Calculated properties

Sr2RuZnO6 (space group I4/m)
functional: optB86b-vdW
magnetic moment: 0.2 μB per atom